Simulation summary

## diamond cubic Si [Fd-3m, No. 227], interstitial Zr (Zr<sub>i</sub>), charge +2, spin 1, about C3v symmetry, nucleus: Si with 4 Si at 2.35 to 2.53 Å and 1 Zr at 2.79 Å, 2.79 Å from the atom with the most spin, mean of 3 alike
PBEsol on HSE06 geometries results
integrated spin magnetization in the atom's Voronoi volume: 0.069 electrons

## 4H-SiC, pair made of O on the C site and the Si vacancy (OC–VSi), 4H polytype, charge 0, spin 1, on the hexagonal site of C and the quasi-cubic site of Si, about Cs symmetry, nucleus: Si with 4 C at 1.82 to 1.92 Å, 3.67 Å from the atom with the most spin
HSE06 results
integrated spin magnetization in the atom's Voronoi volume: 0.001 electrons
net s-electron spin within the atom's projector augmented-wave sphere: -0.002 electrons
atomic p spin population ρ<sub>p</sub> (PAW sphere): -0.005 electrons
atomic d spin population ρ<sub>d</sub> (PAW sphere): 0.005 electrons